First-principles data

polar orthorhombic hafnium oxide (#29), Sr replacing Hf, using elemental reference phases for the atomic chemical potentials by rev-vdW-DF2 with HSE06 band edges (remark: not checked against measurements) -> defect formation energy with EF halfway between the VBM and CBM 3.62 eV, favored charge state for the Fermi level at the gap center -2 e
2H-tungsten diselenide (#194), Ir replacing W, using elemental reference phases for the atomic chemical potentials by HSE06 (remark: a hybrid suits this metal reservoir poorly; not checked against measurements) -> defect formation energy with EF halfway between the VBM and CBM 3.11 eV, favored charge state for the Fermi level at the gap center 0.00 e, E_form at the VBM (q = +1) 2.48 eV, E_form at the VBM (q = 0) 3.11 eV, E_form at the VBM (q = -1) 4.02 eV